Compound & System & Functional & Remark & ΔE$_{B}$(Si 2p) referenced to the mean E$_{B}$ inside the Si without the defect [eV] \\
\hline
SiO$_{2}$/Si(001) stack (structure 2) & Si atom (bonded to 1 H at 1.63 Å, 1 O at 1.64 Å and 2 Si at 2.35 Å; bonded to the added H; 2.8 Å into the Si from the interface) at a regular Si-Si bond with added H (charge +1; 1.9 Å into the Si from the interface) in a stack & HSE06 ΔSCF & atoms' shifts narrowly missed their lab check; one small model of the interface; the frozen core made Si's shifts 12% too large in test molecules & 2.28 \\